First-principles data

With r2SCAN+rVV10, we obtain for a gain peak (mostly the antisymmetric C-H stretch of CH3 bonded to C) in the infrared difference spectrum (after less before, reacting groups only, field normal to the surface, 20 cm-1 line width) of the step Ru(EtCp)2 → C14H17Ru* + H* (Ru(EtCp)2 dissociates at a C-H bond of an ethyl's CH3) on (2×2)-O/Ir(111), 0.25 ML in fcc hollow sites (cell area 1.0 nm²) (remark: such values missed their lab check in r2SCAN+rVV10; the product may have lower forms) a band position (harmonic approximation) of 3077 1/cm.